clean W(110), surface W atom (bonded to 10 W, and to 2 Si of the adsorbate; 0.1 Å above the adsorbate-free surface's top heavy atom) beside intact adsorbed Si2H6, coverage = 0.88/nm2
functional: r2SCAN+rVV10
remark: partly dissociated, with a bond stretched by over 18%; at best metastable, as a reacted form is lower
smallest bonded W–W distance: 2.72 Å
maximum bond distance r_max(W–W): 3.22 Å
shortest W–Si bond length to the adsorbate: 2.52 Å
longest W–Si(ads) bond length: 2.59 Å